[DFT-PBEsol] c-indium oxide, aluminum interstitial (Al_i), charge +3: on-site force constant of Al along the softest direction = 25.8 eV/Å², on-site force constant of Al along the intermediate principal axis = 29.6 eV/Å², on-site IFC of Al (stiffest axis) = 30.9 eV/Å²
[DFT-HSE06] silicon-I, substitutional aluminum impurity (Al_Si), charge -1: isotropic on-site force constant of Al = 11.9 eV/Å²
[DFT-PBEsol] zinc-blende Ge0.5Si0.5 (F-43m), aluminum dopant on a germanium site (Al_Ge), ordered model, charge -1: isotropic on-site force constant of Al = 11.0 eV/Å²
[DFT-HSE06] 3C-SiC (F-43m), Al on C's site, charge +3, 2 unpaired electrons, Al relaxed off the site, like an interstitial beside a vacancy (remark: its small supercell probably lowers the symmetry; from a small supercell, whose images affect the defect strongly): on-site force constant of Al along the softest direction = 11.6 eV/Å², on-site force constant of Al along the intermediate principal axis = 20.3 eV/Å², on-site IFC of Al (stiffest axis) = 21.5 eV/Å²